Computed values

| compound | symmetry | case | experiment | method | remark | result |
|---|---|---|---|---|---|---|
| hexagonal perovskite cesium magnesium chloride | - | neutral v_Cs center, 30-atom supercell | - | GGA-PBE | doubtful: the moment doesn't fit the electron count, so bands are partly filled on this k-mesh | net spin magnetic moment per cell 0.749 μ_B; largest local magnetic moment (spin contribution) 0.041 μ_B |
| osmium monosilicide | R3 | neutral Si_Os center (13-fold site), +1% biaxial (111) strain, 32-atom supercell, Si-rich conditions | - | GGA-PBE | doubtful: it includes the strain energy of another functional's geometry | E_f 1.67 eV |
| ScRu | R-3m | neutral v_Ru center, +2% biaxial (111) strain, 32-atom supercell, Sc-rich conditions | - | SevenNet-0 (machine-learned potential) | - | E_f 0.31 eV |
| cadmium chloride | R-3m | two-dimensional crystal, thickness of 3 layers | - | PBE+D3 | - | cleavage energy 0.19 J/m2 |
| rock-salt NaCl | Fm-3m | (110) surface, 11.9 Å film | NaCl (Fm-3m): ionisation energy = 8.54 eV (photoelectric threshold) | r²SCAN+D3(BJ) | - | ionization potential (IP) 6.58 eV |
| tantalum pentoxide | Pbam | Mo_Ta center, substituted fraction x = 1/8 | - | GGA-PBEsol | - | net spin magnetic moment per cell 1 μ_B; largest local magnetic moment (spin contribution) 0.639 μ_B |
| LaIrSi3 | I4mm | - | - | r²SCAN | doubtful: it includes the strain energy of another functional's geometry | enthalpy of formation -0.89 eV atom⁻¹ |
| LuBa2Cu3O6 | P4/mmm | (101) slab, d_slab = 3.6 Å | - | GGA-PBEsol | - | γ_surf 0.92 J/m2 |
| SrCaTi2O6 | I-42m | (100) surface, 8.1 Å film | - | GGA-PBE | - | electron affinity 3.76 eV |
| HfTa2C3 | Immm | - | - | PET-OMat-S (machine-learned potential) | - | B_0 286 GPa |
| SnSi3CGe3 | Cm | (010) slab, d_slab = 11.4 Å | - | r²SCAN | doubtful: it includes the strain energy of another functional's geometry | γ_surf 1.28 J/m2 |
| GeC3Si6 | Cm | - | - | GGA-PBE | - | volume per atom 14.5 A^3/atom |
| YZnAsO | P4/nmm | (100) slab, d_slab = 5.9 Å | - | LDA | - | electron affinity 3.12 eV |
| Sb4Se3STe2 | Pm | - | - | HSE | - | calculated VBM–CBM gap 0.61 eV |
| Li3InGa | R3m | (11-20) slab, d_slab = 6.9 Å | - | GGA-PBE | - | work function φ 3.86 eV |
| ScGe2SbS5 | P3m1 | sheet, 2 layers | - | rev-vdW-DF2 | doubtful | ionization potential (IP) 6.69 eV |